## a single Mn adatom on Mo(211)
r2SCAN+rVV10 results
remark: this method missed its lab check on barriers; a lower route may have been missed; the slab's magnetism may be an artefact
activation barrier for atomic exchange between the adatom and the surface layer: 1.734 eV

## ordered Hf0.5Zr0.5O2 in #7, N(O)-Y(Zr) pair, polar orthorhombic phase, Hf and Zr in alternate (001) planes, charge +3, spin 1/2, on the O site with 1 Hf and 2 Zr at a mean 2.11 Å, about C1 symmetry, nucleus: O with 2 Hf at 2.13 to 2.23 Å and 2 Zr at 2.15 to 2.36 Å, 2.54 Å from the atom with the most spin
HSE06 results
¹⁷O HFC principal value A_ii (lowest in magnitude): -2.11 MHz
¹⁷O A-tensor eigenvalue of intermediate magnitude: -2.13 MHz
largest-magnitude principal value of the ¹⁷O hyperfine tensor: -11.6 MHz
core correction A_1c to the ¹⁷O Fermi-contact hyperfine coupling: 2.23 MHz

## OH- and H-passivated Ge(100)-2×1 (one of each per dimer, OH lining one side of the row and H the other), F atom (in F5W; bonded to W) of the adsorbed product of the step O-H* + WF6 → O-WF5* + HF, adsorption density 0.78 nm⁻²
r2SCAN on r2SCAN+rVV10 geometries results
remark: the product may have lower forms; less sure, as electrons probably drifted into a level that the hole pulls down
Bader charge on F in the core-hole state, including the charge of the hole: 0.04 e
number of electrons gained by the adsorbate on core-hole formation from Bader analysis, which overestimates the charge transfer: 0.46

## surface dissociation step CH2CHCC* + * → CHCHCC* + H* on Al/Ru-terminated RuAl(110)
rev-vdW-DF2 results
remark: this method missed its lab check
reaction barrier measured from the adsorbed reactant: 0.21 eV

## α-cristobalite SiO2(101) with 4.9 Q³ silanols/nm², surface O atom (bonded to H and Si, and to Al of the adsorbate; 0.1 Å below the adsorbate-free surface's top heavy atom) beside the adsorbed product of the step O-AlEt2* + O3 → O-AlEt(OOOEt)* (earlier: AlEt3 monomer binds at O-H and loses Et as C2H6), adsorption density 0.61 nm⁻²
r2SCAN ΔSCF on r2SCAN+rVV10 geometries results
remark: its lab check passed, but had no case like this; the product may have lower forms
O 1s core-level binding energy (CLBE, from the surface's pre-adsorption vacuum level, aligned to one measured peak): 539.93 eV
oxygen 1s core-electron binding energy shift (ΔCEBE) from the same level in the substrate: 1.95 eV
initial-state contribution to the substrate-referenced oxygen 1s binding-energy shift: 1.67 eV
O 1s core-level shift from the substrate line (final-state part only): 0.28 eV

## aqueous oxidation of the Ge-Si bond of Ge(OH)-Si at a corner of a ten-atom cage cut from silicon and capped with H, as on a (111) face, with Si elsewhere (a cluster model of SiGe) by HO2⁻, multistep oxidation in 1 M etchant with 3 extra explicit solvent waters
r2SCAN-D4/SMD//B3LYP-D4 results
remark: this method missed its lab check; ωB97M-V's barriers for Ge and SiGe are far above those from measured etch rates
activation free energy at 25 °C (largest rise from the reactants or any earlier minimum): 25.1 kJ/mol
lg(k/s⁻¹) per bond from Eyring theory at 25 °C and c(etchant) = 1 mol/L: 8.4

## zinc-blende ZnSe in #216, Ti(Zn), total magnetization (μB): 0 for q = +2, 1 for q = +1
HSE06 results
remark: such values missed their lab check
PL band width W(0 K) for electron capture by the +2 state: 0.24 eV

## monoclinic HfO2 in #14, Fe(i), ground-state configuration in each charge state
HSE06 results
remark: the supercell may bias an open shell's anisotropy; not checked against measurements
change in charged-state formation energy at E_F = VBM, q = +2, hydrostatic ΔV/V = -1.5%: 122 meV
change in charged-state formation energy at E_F = VBM, q = +2, hydrostatic ΔV/V = +1.5%: -154 meV
change in defect formation energy at -2% biaxial strain in the (001) plane for charge state +2, with the Fermi level at the VBM: 186 meV
change in defect formation energy at +2% biaxial strain in the (001) plane for charge state +2, with the Fermi level at the VBM: -266 meV
formation energy change ΔE_form at the VBM for defect charge +2 (uniaxial stress ∥ [100], -1% strain): -15 meV
formation energy change ΔE_form at the VBM for defect charge +2 (uniaxial stress ∥ [100], +1% strain): 5 meV

## a-In–Ga–Zn–O with cation ratio In:Ga:Zn = 1:1:2, O atom (bonded to 1 In, 1 Ga and 1 Zn; 2.98 Å from the defect) at interstitial H (charge -1; as a hydroxyl; nearest metals Ga at 2.3 Å, Ga at 2.4 Å, In at 2.8 Å, In at 2.8 Å and Zn at 2.9 Å)
r2SCAN results
remark: not checked against measurements; a learned potential made the glass; it may ionize in a larger cell; metals trap two of the electrons, and in HSE06 such forms are almost never as stable as charge +1; includes a lasting rearrangement of the glass; without the cell's charged background, about 0.2 eV higher per unit of positive charge; with the core hole its sign may differ
initial-state oxygen 1s core-electron binding energy minus its mean value in the film without defects: -0.01 eV
initial-state chemical shift of the O 1s XPS binding energy from the same atom's defect-free value: -0.05 eV

## protolytic ligand substitution of WCl6(g) with (CH3)3CNH2(g) that produces W((CH3)3CNH)Cl5(g) and releases HCl(g)
ωB97M-V//ωB97X-D3(BJ) results
remark: this method missed its lab check on transition metals' reaction enthalpies
H(products) − H(reactants) at 298 K: -18.8 kJ/mol
Gibbs free energy of reaction at 100 °C and 1 bar: -14.3 kJ/mol
Gibbs free energy of reaction at 200 °C and 1 bar: -12.7 kJ/mol
Gibbs free energy of reaction at 300 °C and 1 bar: -11.2 kJ/mol
Gibbs free energy of reaction at 400 °C and 1 bar: -9.7 kJ/mol

## surface decomposition of SiClI2* to SiClI* + I* on the Si termination of Mo5Si3(110)
optB88-vdW//rev-vdW-DF2 results
remark: not checked against measurements
reaction energy for separately adsorbed reactants and products: -1.03 eV

## 8-formula-unit perovskite SrZrO3 supercell with 1 Bi_Sr and 1 K_Sr, most favorable arrangement found, cell and ions relaxed, space group Pm, pseudo-cubic axes with a ≤ b ≤ c, monodomain fixed-strain response at 0 K
LDA results
remark: the same calculation in r2SCAN+rVV10 missed its lab check; functionals give different space groups; the cell is polar, so this may be a frozen ferroelectric's response
Tr(ε_static)/3: 43.6
ε_a(0): 49.8
static ε_r along b: 41.2
static dielectric constant along c: 39.8

## HfO2/SiO2 bilayer on (001)-oriented Si0.5Ge0.5 epitaxially strained to the Si lattice, O atom (bonded to 2 Si at 1.64 Å with an angle of 151°; 1.6 Å from the defect's centre; at the Si0.5Ge0.5/SiO2 interface at the channel's lower face) at a Si dangling bond (backed by one Ge, one O and one Si) (charge 0; spin moment 1 μB; 0.4 Å into the Si0.5Ge0.5 from the Si0.5Ge0.5/SiO2 interface at the channel's lower face) in a stack
r2SCAN ΔSCF on HSE06 geometries results
remark: atoms' shifts narrowly missed their lab check; one small model of the interface; the alloy is an ordered stand-in; the mean of any spin-split line
O 1s core-level shift relative to the mean binding energy inside the defect-free amorphous SiO2 on the channel's upper face: -1.39 eV

## alpha-As2Te3 in #12, Ni(i)
r2SCAN+rVV10 results
d_min(Ni–As), q = +2: 2.37 Å
d_min(Ni–As), q = 0: 2.27 Å

## B1 MgO, B(Mg)-B(Mg) pair, q = -1, S = 1/2, approximately C_2v symmetry
r2SCAN on HSE06 geometries results
summed spin population Σρ(B): 0.64 electrons
summed spin population Σρ(Mg): 0.04 electrons
summed spin population Σρ(O): 0.32 electrons

## hydrogen-terminated Si(001)-2×1 surface, neutral Al atom on Si's site, cell area 2.36 nm²
RPBE//r2SCAN+rVV10 results
remark: r2SCAN+rVV10 missed its lab check; a state is metallic, and so sensitive to the k-mesh
ΔE_seg, 9th-to-6th-layer, negative = favorable: -0.01 eV
segregation energy from the ninth atomic layer to the top atomic layer, with that site's H gone to the gas as ½ H2 (negative if favourable): -0.29 eV